DFT results

* PtNiGeSi [Pmc21]: DFT (PBEsol) ρ(300 K) 17 micro-ohm cm